{"compound": "α-Al2O3", "space_group": "R-3c", "system": "Cl on O's site next to interstitial O, charge 0, spin 1/2, about C1 symmetry", "method": "DD-PBE0 on HSE06 geometries", "remark": "this charge is never the stable one", "net spin on all the Al atoms [electrons]": -0.02, "net spin on all the Cl atoms [electrons]": 0.00, "net spin on all the O atoms [electrons]": 1.02}